Co2NiPt [P42/mmc] / DFT (r2SCAN) / magnetic moment: 1.30 μB per atom
CsK2Ag3P2 [R-3m] / DFT (r2SCAN) / magnetic moment: 0.00 μB per atom
stannite-type CZGSe / DFT (r2SCAN) / magnetic moment: 0.00 μB per atom
BaMgP2Se6 [P312] / PBE+D3 / magnetic moment: 0.00 μB per atom